1. trigonal Y6CoSn2 in P31m, no. 157, neutral Sn vacancy (V_Sn), 27-atom supercell: DFT-r2SCAN density of states within about 0.4 eV of the Fermi level 1.145 states/eV per atom
2. trigonal MgHg2Te3 in P3m1, no. 156, neutral Mg vacancy (V_Mg) (site 1 of 2), 48-atom supercell: HLE16 (remark: doubtful: the moment doesn't fit the electron count, so bands are partly filled on this k-mesh) computed widest gap near the Fermi level 0.405 eV, computed gap between filled and empty levels 0.000 eV
3. CrFe3Sb4 in P-3m1: PBEsol+SOC density of states within about 0.2 eV of the Fermi level 0.842 states/eV per atom, largest spin moment on one atom 2.554 μB, largest orbital moment on one atom, in size 0.047 μB
4. Ti2V3Si4 in P21/c, (100) surface, 12.1 Å film: PBEsol+DMFT computed band gap 0.00 eV